When C5H6Br2S5 in P-1 is calculated with r2SCAN+rVV10 shifted to the HSE06 gap, the theoretical absorption onset energy minus bandgap is 0.39 eV, the E<sub>onset</sub> (direct absorption, α = 10/μm) is 2.75 eV, the absorption coefficient at 589 nm from direct transitions is 0.00 per μm and the η<sub>max</sub> of an ideal 0.5 μm thick solar cell (direct transitions only) is 9.5 %.

We ran r2SCAN+rVV10 shifted to the HSE06 gap on Tl2ZrI4Br2 in C2/m and found that its theoretical absorption onset energy minus bandgap is 0.24 eV, its E<sub>onset</sub> (direct absorption, α = 10/μm) is 3.00 eV, its absorption coefficient at 589 nm from direct transitions is 0.00 per μm and its η<sub>max</sub> of an ideal 0.5 μm thick solar cell (direct transitions only) is 7.6 %.

We ran r2SCAN+rVV10 shifted to the HSE06 gap on PbSr<sub>3</sub>H<sub>2</sub> in #63 and found that its theoretical absorption onset energy minus bandgap is 0.38 eV, its E<sub>onset</sub> (direct absorption, α = 10/μm) is 1.34 eV, its absorption coefficient at 589 nm from direct transitions is 50 per μm and its η<sub>max</sub> of an ideal 0.5 μm thick solar cell (direct transitions only) is 11.0 %.

When OsBi<sub>2</sub>SrO<sub>8</sub> in #65 is calculated with r2SCAN shifted to the HSE06 gap+SOC, the theoretical absorption onset energy minus bandgap is 0.23 eV, the E<sub>onset</sub> (direct absorption, α = 10/μm) is 0.77 eV and the η<sub>max</sub> of an ideal 0.5 μm thick solar cell (direct transitions only) is 12.7 %.

When InAuAg<sub>2</sub>Br<sub>6</sub> in #146 is calculated with r2SCAN+rVV10 shifted to the HSE06 gap, the theoretical absorption onset energy minus bandgap is 0.29 eV, the E<sub>onset</sub> (direct absorption, α = 10/μm) is 3.45 eV, the absorption coefficient at 589 nm from direct transitions is 0.00 per μm and the η<sub>max</sub> of an ideal 0.5 μm thick solar cell (direct transitions only) is 13.0 %.

We ran r2SCAN+U shifted to the HSE06 gap on cobalt manganite in #1 and found that its theoretical absorption onset energy minus bandgap is 0.05 eV, its E<sub>onset</sub> (direct absorption, α = 10/μm) is 3.26 eV, its absorption coefficient at 589 nm from direct transitions is 1.9 per μm and its η<sub>max</sub> of an ideal 0.5 μm thick solar cell (direct transitions only) is 18.4 %.

We ran r2SCAN+U+rVV10 shifted to the HSE06 gap on MoCsH<sub>2</sub>Cl<sub>8</sub> in #2 and found that its theoretical absorption onset energy minus bandgap is 0.51 eV, its E<sub>onset</sub> (direct absorption, α = 10/μm) is 2.21 eV, its absorption coefficient at 589 nm from direct transitions is 6.7 per μm and its η<sub>max</sub> of an ideal 0.5 μm thick solar cell (direct transitions only) is 19.7 %.

We ran r2SCAN+rVV10 shifted to the HSE06 gap on Hf<sub>2</sub>MnK<sub>2</sub>Te<sub>6</sub> in #12 and found that its theoretical absorption onset energy minus bandgap is 0.29 eV, its E<sub>onset</sub> (direct absorption, α = 10/μm) is 1.68 eV, its absorption coefficient at 589 nm from direct transitions is 20 per μm and its η<sub>max</sub> of an ideal 0.5 μm thick solar cell (direct transitions only) is 26.4 %.

When ZrNa<sub>2</sub>GeTe<sub>4</sub> in #10 is calculated with r2SCAN+rVV10 shifted to the HSE06 gap, the theoretical absorption onset energy minus bandgap is 0.66 eV, the E<sub>onset</sub> (direct absorption, α = 10/μm) is 1.41 eV, the absorption coefficient at 589 nm from direct transitions is 35 per μm and the η<sub>max</sub> of an ideal 0.5 μm thick solar cell (direct transitions only) is 8.9 %.

When TlTm2CuS4 in Cmcm is calculated with r2SCAN shifted to the HSE06 gap (remark: 4f levels left out), the theoretical absorption onset energy minus bandgap is 0.60 eV, the E<sub>onset</sub> (direct absorption, α = 10/μm) is 3.70 eV, the absorption coefficient at 589 nm from direct transitions is 0.00 per μm and the η<sub>max</sub> of an ideal 0.5 μm thick solar cell (direct transitions only) is 7.6 %.

When Sn<sub>2</sub>Ni<sub>2</sub>TaY in #31 is calculated with r2SCAN shifted to the HSE06 gap, the theoretical absorption onset energy minus bandgap is 0.46 eV, the E<sub>onset</sub> (direct absorption, α = 10/μm) is 1.21 eV, the absorption coefficient at 589 nm from direct transitions is 47 per μm and the η<sub>max</sub> of an ideal 0.5 μm thick solar cell (direct transitions only) is 8.9 %.

When SnCs in #142 is calculated with r2SCAN shifted to the HSE06 gap, the theoretical absorption onset energy minus bandgap is 0.16 eV, the E<sub>onset</sub> (direct absorption, α = 10/μm) is 1.73 eV, the absorption coefficient at 589 nm from direct transitions is 25 per μm and the η<sub>max</sub> of an ideal 0.5 μm thick solar cell (direct transitions only) is 29.1 %.

When PaPdKS<sub>3</sub> in #63 is calculated with r2SCAN shifted to the HSE06 gap, the theoretical absorption onset energy minus bandgap is 0.32 eV, the E<sub>onset</sub> (direct absorption, α = 10/μm) is 1.99 eV, the absorption coefficient at 589 nm from direct transitions is 7.2 per μm and the η<sub>max</sub> of an ideal 0.5 μm thick solar cell (direct transitions only) is 20.5 %.

When ordered Mg<sub>0.6</sub>Hg<sub>0.4</sub>Se in #119 is calculated with r2SCAN+rVV10 shifted to the HSE06 gap, the theoretical absorption onset energy minus bandgap is 0.03 eV, the E<sub>onset</sub> (direct absorption, α = 10/μm) is 2.37 eV, the absorption coefficient at 589 nm from direct transitions is 8.1 per μm and the η<sub>max</sub> of an ideal 0.5 μm thick solar cell (direct transitions only) is 31.2 %.

We ran r2SCAN+rVV10 shifted to the HSE06 gap on PaOBr in #166 and found that its theoretical absorption onset energy minus bandgap is 0.00 eV, its E<sub>onset</sub> (direct absorption, α = 10/μm) is 1.09 eV, its absorption coefficient at 589 nm from direct transitions is 40 per μm and its η<sub>max</sub> of an ideal 0.5 μm thick solar cell (direct transitions only) is 32.0 %.

When Mo<sub>2</sub>WTe<sub>4</sub>Se<sub>2</sub> in #187 is calculated with r2SCAN+rVV10 shifted to the HSE06 gap, the theoretical absorption onset energy minus bandgap is 0.59 eV, the E<sub>onset</sub> (direct absorption, α = 10/μm) is 1.73 eV, the absorption coefficient at 589 nm from direct transitions is 32 per μm and the η<sub>max</sub> of an ideal 0.5 μm thick solar cell (direct transitions only) is 16.9 %.

When MoY<sub>2</sub>CaO<sub>6</sub> in #1 is calculated with r2SCAN+U shifted to the HSE06 gap, the theoretical absorption onset energy minus bandgap is 0.14 eV, the E<sub>onset</sub> (direct absorption, α = 10/μm) is 4.76 eV, the absorption coefficient at 589 nm from direct transitions is 0.44 per μm and the η<sub>max</sub> of an ideal 0.5 μm thick solar cell (direct transitions only) is 6.7 %.

We ran r2SCAN+U+rVV10 shifted to the HSE06 gap on MnNaK<sub>2</sub>Cl<sub>6</sub> in #87 and found that its theoretical absorption onset energy minus bandgap is 0.18 eV, its E<sub>onset</sub> (direct absorption, α = 10/μm) is 2.03 eV and its η<sub>max</sub> of an ideal 0.5 μm thick solar cell (direct transitions only) is 15.3 %.

We ran r2SCAN+rVV10 shifted to the HSE06 gap on Ba<sub>5</sub>As<sub>4</sub> in #64 and found that its theoretical absorption onset energy minus bandgap is 0.41 eV, its E<sub>onset</sub> (direct absorption, α = 10/μm) is 1.99 eV, its absorption coefficient at 589 nm from direct transitions is 13 per μm and its η<sub>max</sub> of an ideal 0.5 μm thick solar cell (direct transitions only) is 21.1 %.

When Rb2Li2CeTe4 in C2/m is calculated with r2SCAN+rVV10 shifted to the HSE06 gap, the theoretical absorption onset energy minus bandgap is 0.37 eV, the E<sub>onset</sub> (direct absorption, α = 10/μm) is 1.92 eV, the absorption coefficient at 589 nm from direct transitions is 25 per μm and the η<sub>max</sub> of an ideal 0.5 μm thick solar cell (direct transitions only) is 22.2 %.

When Cd2SiTe4 in I-42m is calculated with r2SCAN+rVV10 shifted to the HSE06 gap, the theoretical absorption onset energy minus bandgap is 0.18 eV, the E<sub>onset</sub> (direct absorption, α = 10/μm) is 2.84 eV, the absorption coefficient at 589 nm from direct transitions is 0.00 per μm and the η<sub>max</sub> of an ideal 0.5 μm thick solar cell (direct transitions only) is 11.2 %.

We ran r2SCAN+rVV10 shifted to the HSE06 gap on β-cesium monoantimonide and found that its theoretical absorption onset energy minus bandgap is 0.11 eV, its E<sub>onset</sub> (direct absorption, α = 10/μm) is 1.95 eV, its absorption coefficient at 589 nm from direct transitions is 13 per μm and its η<sub>max</sub> of an ideal 0.5 μm thick solar cell (direct transitions only) is 29.6 %.

When In<sub>2</sub>SrN<sub>2</sub> in #194 is calculated with r2SCAN shifted to the HSE06 gap, the theoretical absorption onset energy minus bandgap is 0.04 eV, the E<sub>onset</sub> (direct absorption, α = 10/μm) is 2.80 eV, the absorption coefficient at 589 nm from direct transitions is 6.0 per μm and the η<sub>max</sub> of an ideal 0.5 μm thick solar cell (direct transitions only) is 30.3 %.

We ran r2SCAN+rVV10 shifted to the HSE06 gap on AgCs<sub>2</sub>Cl<sub>5</sub> in #107 and found that its theoretical absorption onset energy minus bandgap is 0.23 eV, its E<sub>onset</sub> (direct absorption, α = 10/μm) is 1.32 eV and its η<sub>max</sub> of an ideal 0.5 μm thick solar cell (direct transitions only) is 24.5 %.

We ran r2SCAN shifted to the HSE06 gap on alpha-ruthenium tetraphosphide and found that its theoretical absorption onset energy minus bandgap is 0.15 eV, its E<sub>onset</sub> (direct absorption, α = 10/μm) is 2.33 eV, its absorption coefficient at 589 nm from direct transitions is 6.0 per μm and its η<sub>max</sub> of an ideal 0.5 μm thick solar cell (direct transitions only) is 26.0 %.

We ran r2SCAN shifted to the HSE06 gap on stannite-type CoCu<sub>2</sub>GeSe<sub>4</sub> and found that its theoretical absorption onset energy minus bandgap is 0.18 eV, its E<sub>onset</sub> (direct absorption, α = 10/μm) is 1.66 eV, its absorption coefficient at 589 nm from direct transitions is 36 per μm and its η<sub>max</sub> of an ideal 0.5 μm thick solar cell (direct transitions only) is 28.1 %.

We ran r2SCAN+rVV10 shifted to the HSE06 gap on Tl<sub>2</sub>SeHI in #11 and found that its theoretical absorption onset energy minus bandgap is 0.05 eV, its E<sub>onset</sub> (direct absorption, α = 10/μm) is 2.76 eV, its absorption coefficient at 589 nm from direct transitions is 0.00 per μm and its η<sub>max</sub> of an ideal 0.5 μm thick solar cell (direct transitions only) is 18.8 %.

We ran r2SCAN+rVV10 shifted to the HSE06 gap on ordered NaInTe<sub>0.5</sub>S<sub>1.5</sub> in #5 and found that its theoretical absorption onset energy minus bandgap is 0.09 eV, its E<sub>onset</sub> (direct absorption, α = 10/μm) is 3.67 eV, its absorption coefficient at 589 nm from direct transitions is 0.00 per μm and its η<sub>max</sub> of an ideal 0.5 μm thick solar cell (direct transitions only) is 6.5 %.

When ReMgCa<sub>2</sub>N<sub>4</sub> in #31 is calculated with r2SCAN shifted to the HSE06 gap, the theoretical absorption onset energy minus bandgap is 0.06 eV, the E<sub>onset</sub> (direct absorption, α = 10/μm) is 1.03 eV, the absorption coefficient at 589 nm from direct transitions is 16 per μm and the η<sub>max</sub> of an ideal 0.5 μm thick solar cell (direct transitions only) is 28.5 %.

When FeCuBr<sub>4</sub> in #20 is calculated with r2SCAN+U+rVV10 shifted to the HSE06 gap, the theoretical absorption onset energy minus bandgap is 0.02 eV, the E<sub>onset</sub> (direct absorption, α = 10/μm) is 2.03 eV, the absorption coefficient at 589 nm from direct transitions is 28 per μm and the η<sub>max</sub> of an ideal 0.5 μm thick solar cell (direct transitions only) is 21.2 %.

We ran r2SCAN+rVV10 shifted to the HSE06 gap on AcPr<sub>2</sub>Rb<sub>3</sub>Te<sub>6</sub> in #12 (remark: 4f levels left out) and found that its theoretical absorption onset energy minus bandgap is 0.56 eV, its E<sub>onset</sub> (direct absorption, α = 10/μm) is 2.84 eV, its absorption coefficient at 589 nm from direct transitions is 0.00 per μm and its η<sub>max</sub> of an ideal 0.5 μm thick solar cell (direct transitions only) is 6.9 %.

We ran r2SCAN shifted to the HSE06 gap+SOC on SnBi<sub>2</sub>S<sub>4</sub> in #62 and found that its theoretical absorption onset energy minus bandgap is 0.21 eV, its E<sub>onset</sub> (direct absorption, α = 10/μm) is 1.61 eV, its absorption coefficient at 589 nm from direct transitions is 33 per μm and its η<sub>max</sub> of an ideal 0.5 μm thick solar cell (direct transitions only) is 20.3 %.